DFT results

At the r2SCAN+rVV10 on rev-vdW-DF2 geometries level, an ordered monolayer of the carboxylic acid C12H24O2 (R-COOH → RCOO* + ½ H2, R = undecyl) on unmodified copper (111) (remark: not checked against measurements; a small difference, which magnifies errors) shows a grafting energy per additional molecule between grafting densities of 3.64 and 4.55 nm⁻² (negative = favourable) of -1.8 eV and a grafting energy per additional molecule between grafting densities of 4.55 and 5.21 nm⁻² (negative = favourable) of -1.9 eV.